{"compound": "AgNi", "space_group": "Pmma, No. 51", "system": "ferromagnetic configuration", "method": "PBEsol", "unit-cell parameter a [Å]": 4.362, "unit cell dimension b [Å]": 2.680, "cell parameter along the c axis [Å]": 4.619, "density ρ [g/cc]": 10.24, "mean nearest-neighbour distance [Å]": 2.597}
{"compound": "AlFe2Ge", "space_group": "Fmm2, No. 42", "system": "ferromagnetic configuration", "method": "PBEsol", "unit-cell parameter a [Å]": 5.675, "unit cell dimension b [Å]": 11.35, "cell parameter along the c axis [Å]": 11.32, "density ρ [g/cc]": 7.702, "mean nearest-neighbour distance [Å]": 2.426}
{"compound": "FeNaCs2ClF5", "space_group": "I4mm, No. 107", "method": "HSE06", "unit-cell parameter a [Å]": 6.483, "cell parameter along the c axis [Å]": 9.304, "density ρ [g/cc]": 4.035, "mean nearest-neighbour distance [Å]": 2.283}
{"compound": "Co13Ti3", "space_group": "P-6m2, No. 187", "method": "r2SCAN", "remark": "doubtful", "unit-cell parameter a [Å]": 5.033, "cell parameter along the c axis [Å]": 8.320, "density ρ [g/cc]": 8.278, "mean nearest-neighbour distance [Å]": 2.448, "minimum first-shell coordination distance d_min of Ti [Å]": 2.450, "distance from titanium to the furthest atom in its first coordination sphere [Å]": 2.689}